Simulation summary

With r2SCAN+rVV10, we obtain for the reaction O-H* + SiMe3(NEt2) → O-SiMe2(NEt2)* + CH4 (first ligand exchange) on α-cristobalite SiO2(101) terminated by 4.9 non-geminal single silanol groups per nm² (1.63 nm² simulation cell) (remark: this method missed its lab check on barriers) an activation barrier (from the adsorbed state) of 1.93 eV, a transition-state energy (relative to the separated reactants) of 0.96 eV, a reverse barrier (from the adsorbed products) of 3.03 eV and an overall barrier (largest rise from any state to a later one, desorption included) of 1.93 eV.